Calculated properties

Sn3Ge2Si [P3m1, trigonal]; DFT-PBE; density of states within about 0.4 eV of the Fermi level: 0.138 states/eV per atom
Hf2ZrSe5Te [P3m1, trigonal]; rev-vdW-DF2; density of states within about 0.4 eV of the Fermi level: 0.141 states/eV per atom
NbW2C2N [P3m1, trigonal], neutral interstitial carbon, 24-atom cell; DFT-PBEsol; density of states within about 0.4 eV of the Fermi level: 0.225 states/eV per atom
thorium titanium boride ThTiB4 [Cmmm, orthorhombic], carbon replacing boron (site 2 of 3), 3.12% C; DFT-r2SCAN; density of states within about 0.4 eV of the Fermi level: 0.265 states/eV per atom